Calculations on HfZr3Si4S4 (I4mm) with GGA-PBEsol yield a bulk elastic modulus of 141 GPa.
Calculations on the rutile hafnium dioxide (001) surface (P42/mnm) (slab thickness = 6.4 Å) with HSE06@PBE yield a computed E_gap of 5.73 eV. Experiment gives bulk HfO2 (amorphous) a band gap of 5.7 eV (electron energy loss spectroscopy).
Calculations on a (100)-cut slab of titania (TiO2) (thickness ≈ 12 Å) with PW91 yield a computed Eg (direct) of 1.894 eV.
Calculations on C_{N} (next to 6 Ti) in Ti3CrN4 (P4/mmm) (1 out of 16) with GGA-PBEsol yield a substitution energy E_sub of 1.92 eV.